Calculated properties

Hf3Zr2N5 (space group C2/m, monoclinic), Sn at the Zr position, 1/6 substitution; PBE; a: 5.598 Å; b-axis length: 3.232 Å; lattice parameter c: 13.48 Å; average bond length at the dopant site (6 nearest neighbors): 2.406 Å; volumetric strain based on volume per atom: 1.953 %